According to ωB97M-V/SMD//B3LYP-D4, the formation of AlBrCl2(H2O) and SbH3 from HBr and AlCl2(SbH2)(H2O) in aqueous solution (undissociated solutes at 1 mol L⁻¹ in pure water, no explicit solvent molecules) (remark: checked against only a few measurements) has a Gibbs energy of reaction at 25 °C of -109.4 kJ/mol and an electronic energy of reaction of -105.6 kJ/mol.
At the HSE06 on r²SCAN geometries level, beryllium-doped c-BN (F-43m) (Be on 3.12% of B sites, 2.7×10²¹ Be atoms per cm³) (neutral dopants on a regular lattice, r2SCAN cell of the dopant-free crystal, SOC off) (remark: not checked against measurements) shows a Fermi level below the valence band edge (undoped host with as many holes in rigid bands) of 0.330 eV and a density of states at the Fermi level (undoped host with as many holes in rigid bands) of 1.2e+22 per eV per cm³.
According to HSE06, niobium substituting for zirconium complexed with an interstitial fluorine atom (Nb_Zr–F_i) in monoclinic zirconia (charge -1, spin 1/2, about C1 symmetry, nucleus: Zr with 7 O at 2.04 to 2.30 Å, 3.8 Å from the atom with the most spin) (remark: not checked against measurements) has a quadrupole coupling eQVzz/h of ⁹¹Zr of -28.5 MHz and a field-gradient asymmetry η of 0.28.
According to r²SCAN+rVV10, the reaction Zn(C2H5)2(g) + H* → ZnC2H5* + C2H6(g) (exchange with a surface group; the molecule's C atom bonds to the surface group's H atom, and the rest of the molecule stays on the surface) at a surface N atom on AlN(000-1) under H coverage (3/4 of top-layer atoms capped by H, 1.00 nm² supercell) (remark: not checked against measurements) has an activation barrier (from the adsorbed state) of 1.06 eV, a transition-state energy (relative to the separated reactants) of -0.17 eV, a reverse barrier (from the adsorbed products) of 1.11 eV and an overall barrier (largest rise from any state to a later one, desorption included) of 1.06 eV.
According to rev-vdW-DF2, the band of the Al-C stretch of CH3 bonded to Al (one mode per cell) at the reacting site before the step AlMe2* → AlMe* + Me* (earlier: AlMe3 monomer dissociates at its bond to Me) on clean Ru(0001) (1.0 nm² surface cell) (remark: one Me had left the Al atom beforehand, which the equation doesn't show; other bonds also changed, which the equation doesn't show) has a mean length of the stretching bonds of 1.964 Å.
At the HSE06 level, an interstitial zinc atom (Zn_i) in ordered In0.5Al0.5P (space group P-4m2) shows a distance from the Zn atom to its nearest neighbour, P (charge +2) of 2.40 Å, a distance from the Zn atom to its nearest neighbour, P (charge +1) of 2.42 Å and a distance from the Zn atom to its nearest neighbour, Al (charge 0) of 2.53 Å.
According to HSE06, phosphorus substituting for silicon complexed with scandium substituting for silicon (P_Si–Sc_Si) in 4H-silicon carbide (space group P6_3mc) (4H polytype, charge +1, spin 1/2, on the quasi-cubic site of Si and the quasi-cubic site of Si, about C1 symmetry, nucleus: Sc with 5 C at 2.09 to 2.93 Å, part of the defect, 2.15 Å from the atom with the most spin) (remark: transition-metal guests' couplings missed their lab check; rough, as it's sensitive to the k-mesh) has an isotropic ⁴⁵Sc hyperfine coupling a of 28.5 MHz and an axial ⁴⁵Sc hyperfine coupling b (A∥ = a + 2b) of 32.0 MHz.
According to rev-vdW-DF2//r²SCAN+rVV10, SiH2(NHtBu)2 adsorbed on Ge(100)-(2×1), with one OH and one H on each dimer, and every OH on the same side of the row (adsorbed as the whole molecule, 0.39 per square nanometre) (remark: not checked against measurements; at best metastable, as a reacted form is lower in r2SCAN+rVV10) has an adsorption energy (negative if bound) of -0.93 eV.
At the r²SCAN on r²SCAN+rVV10 geometries level, one Ne atom in MgSiO3 with an amorphous structure (site of lowest insertion energy in one supercell, nearest atom of the unperturbed glass 2.51 Å from its center, tightest contact Ne–Mg 2.49 Å) (remark: not checked against measurements; a learned potential made the glass; bonds of the glass change) shows a solution energy (from the free gas, negative if bound) of -0.01 eV.
According to harmonic transition-state theory on RPBE//rev-vdW-DF2, the reaction Cu(iPr-amd)* → Cu(CH3CH(CH3)NC(CH2)NCH(CH3)CH3)* + H* on Al/Cu-terminated η2-CuAl(001) (axes b < c < a) (iPr-amd: N,N'-diisopropylacetamidinate) has a log10 of the forward rate constant in s⁻¹ (200 °C) of -2.2, a log10 of the forward rate constant in s⁻¹ (300 °C) of 0.4, a log10 of the forward rate constant in s⁻¹ (400 °C) of 2.3, a log10 of the backward rate constant in s⁻¹ (300 °C, per site at unit coverages) of 3.3 and a log10 of the reaction probability per collision from the gas (300 °C) of 0.0.
According to DD-PBE0 on HSE06 geometries, carbon substituting for oxygen complexed with lanthanum substituting for hafnium (C_O–La_Hf) in ordered Hf0.5Zr0.5O2 (space group Pc) (polar orthorhombic phase, Hf and Zr in alternate (001) planes, charge 0, spin 1/2, on the O site with 2 Hf and 2 Zr at a mean 2.19 Å, about C1 symmetry, nucleus: La with 7 O at 2.29 to 2.79 Å and 1 C at 2.58 Å, part of the defect, 2.58 Å from the atom with the most spin) (remark: this charge is never the stable one; the isotropic part lacks core polarization) has an isotropic ¹³⁹La hyperfine coupling a of -17.7 MHz and an axial ¹³⁹La hyperfine coupling b (A∥ = a + 2b) of 7.28 MHz.
At the HSE06 on r²SCAN geometries level, an O atom (bonded to 2 Ga; to 3 Ga without the defect; 2.68 Å from the defect) at an O vacancy holding one H (charge +1; as H on metal; the missing O was bonded to 3 Ga; nearest metals Ga at 1.8 Å, Ga at 2.3 Å, Ga at 3.1 Å, Zn at 3.1 Å and Ga at 3.5 Å) in amorphous Ga-Zn oxide (Ga:Zn = 5:1) (remark: such values missed their lab check; a learned potential made the glass) shows a quadrupole coupling C_Q of ¹⁷O of 6.09 MHz.